With RPBE ΔSCF on r2SCAN+rVV10 geometries, we obtain for a surface Ni atom (bonded to 5 Si, and to Al of the adsorbate; 0.1 Å below the adsorbate-free surface's top heavy atom) beside intact adsorbed AlMe2Cl on bare NiSi(010), in the setting Pnma, whose b is the shortest axis (coverage 0.89 per nm²) (remark: its lab check passed, but had no case like this; the thin slab distorts; the surface is metastable, as it has a lower form; at best metastable, as a reacted form is lower) a Ni 2p3/2 relative binding energy (substrate line set to zero) of -0.35 eV.